First-principles data

interstitial H near the interface of nitrided SiO2 on 4H-SiC(11-20), 3.7 Å into the 4H-SiC from interface 1, bonded to 1 C + 1 Si at charge +1, bonded to 3 Si at charge -1 by r²SCAN (remark: one site in one model; the same calculation in HSE06 missed its lab check) -> transition level above valence band of 4H-SiC (+1/-1) 1.45 eV